Crystal	Case	Theory	Remark	Result
amorphous hydrogenated silicon carbonitride (a-SiCN:H) containing 39 at.% hydrogen (Si<sub>36</sub>N<sub>22</sub>C<sub>28</sub>H<sub>54</sub> model)	reaction Si-C + H2S → Si-SH + H-C of one molecule with one Si-C bond, at one 1.9 Å bond picked as typical, with the attacked Si bonded to 1 N and 3 C, and the leaving C to 1 H and 3 Si at angles of 104°, 110° and 121° to the bond	r2SCAN+rVV10	this method missed its lab check on reaction energies; the glass is a bond-switching model	reaction free energy (25 °C, 1 bar of each gas) 2.67 eV; reaction free energy (400 °C, 1 bar of each gas) 3.30 eV; reaction free energy (900 °C, 1 bar of each gas) 4.11 eV
methyl-terminated OSG (SiCOH) with Me/Si = 1.0 (Si<sub>22</sub>C<sub>22</sub>O<sub>33</sub>H<sub>66</sub> cell)	reaction Si-CH3 + HCl → Si-Cl + CH4 of one molecule with one Si-CH3 bond, at one 1.85 Å bond picked for a low transition state, with the attacked Si bonded to 2 O and 2 C, and the leaving C to 3 H and 1 Si at angles of 111°, 111° and 113° to the bond	r2SCAN+rVV10	this method missed its lab check on reaction energies; the glass is a bond-switching model	reaction Gibbs energy including by-product desorption to the gas phase at 25 °C and 1 bar of each gas -1.06 eV; reaction Gibbs energy including by-product desorption to the gas phase at 400 °C and 1 bar of each gas -1.03 eV; reaction Gibbs energy including by-product desorption to the gas phase at 900 °C and 1 bar of each gas -0.95 eV
amorphous Hf2Si2O5N2	reaction Hf-N + H2O → Hf-OH + H-N of one molecule with one Hf-N bond, at one 2.01 Å bond picked for a low transition state, with the attacked Hf bonded to 3 O and 2 N, and the leaving N to 4 Hf at angles of 96°, 103° and 151° to the bond	r2SCAN+rVV10	this method missed its lab check on reaction energies; a learned potential made the glass; other bonds change too; the search is unsure in glasses with a metal; the attacked bond doesn't fully break	reaction free energy (25 °C, 1 bar of each gas) -1.09 eV; reaction free energy (400 °C, 1 bar of each gas) -0.43 eV; reaction free energy (900 °C, 1 bar of each gas) 0.41 eV
amorphous ZrO2	reaction Zr-O + H2 → Zr-H + H-O of one molecule with one Zr-O bond, at one 2.02 Å bond picked as typical, with the attacked Zr bonded to 7 O, and the leaving O to 3 Zr at angles of 107° and 145° to the bond	r2SCAN+rVV10	this method missed its lab check on reaction energies; a learned potential made the glass; other bonds change too; the search is unsure in glasses with a metal; the attacked bond doesn't fully break	reaction free energy (25 °C, 1 bar of each gas) 1.79 eV; reaction free energy (400 °C, 1 bar of each gas) 2.31 eV; reaction free energy (900 °C, 1 bar of each gas) 3.00 eV
amorphous SiO_x (x = 1.5) in a supercell of composition Si<sub>44</sub>O<sub>66</sub>	reaction Si-O + H2O → Si-OH + H-O of one molecule with one Si-O bond, at one 1.63 Å bond picked for a low product, with the attacked Si bonded to 4 O, and the leaving O to 2 Si at an angle of 153° to the bond	r2SCAN+rVV10	this method missed its lab check on reaction energies; the glass is a bond-switching model	reaction free energy (25 °C, 1 bar of each gas) 0.10 eV; reaction free energy (400 °C, 1 bar of each gas) 0.69 eV; reaction free energy (900 °C, 1 bar of each gas) 1.45 eV
non-crystalline SiO<sub>2</sub>	reaction Si-O + H2 → Si-H + H-O of one molecule with one Si-O bond, at one 1.63 Å bond picked as typical, with the attacked Si bonded to 4 O, and the leaving O to 2 Si at an angle of 128° to the bond	r2SCAN+rVV10	this method missed its lab check on reaction energies; a learned potential made the glass	reaction free energy (25 °C, 1 bar of each gas) 2.17 eV; reaction free energy (400 °C, 1 bar of each gas) 2.65 eV; reaction free energy (900 °C, 1 bar of each gas) 3.29 eV
amorphous Si4O5N2	reaction Si-O + HF → Si-F + H-O of one molecule with one Si-O bond, at one 1.59 Å bond picked as typical, with the attacked Si bonded to 4 O, and the leaving O to 2 Si at an angle of 128° to the bond	r2SCAN+rVV10	this method missed its lab check on reaction energies; a learned potential made the glass; the attacked bond doesn't fully break	reaction free energy (25 °C, 1 bar of each gas) 1.14 eV; reaction free energy (400 °C, 1 bar of each gas) 1.74 eV; reaction free energy (900 °C, 1 bar of each gas) 2.50 eV
BPSG with an atomic ratio B:P:Si = 3:2:14 (modeled as Si<sub>28</sub>B<sub>6</sub>P<sub>4</sub>O<sub>75</sub>)	reaction Si-O + H2 → Si-H + H-O of one molecule with one Si-O bond, at one 1.62 Å bond picked for a low product, with the attacked Si bonded to 4 O, and the leaving O to 1 B and 1 Si at an angle of 121° to the bond	r2SCAN+rVV10	this method missed its lab check on reaction energies; the glass is a bond-switching model; other bonds change too; includes a lasting rearrangement of the glass	reaction free energy (25 °C, 1 bar of each gas) 1.04 eV; reaction free energy (400 °C, 1 bar of each gas) 1.51 eV; reaction free energy (900 °C, 1 bar of each gas) 2.13 eV